Calculated properties

Task: estimate the r²SCAN result for intermetallic Cd$_2$LaPt (space group Cmcm).
Answer: cell parameter a 4.304 Å, lattice constant b 10.11 Å, cell parameter along the c axis 8.580 Å, crystal density 9.941 g/cc and avg. NN distance r$_{NN}$ 2.883 Å